Simulation summary

crystal & space group & method & result \\
\hline
SnSeS & I2$_1$2$_1$2$_1$, no. 24 & DFT (r2SCAN) & ρ$_{calc}$ 4.128 g/cm3; mean nearest-neighbour distance 2.460 Å; lattice parameter a 5.937 Å; b lattice parameter 6.119 Å; lattice constant c 10.18 Å; average distance d$_{avg}$ from Se to the 2 nearest atoms 2.538 Å \\
LiVPtZn & F-43m & GW (G₀W₀@r²SCAN) & computed minimum direct band gap 0.901 eV \\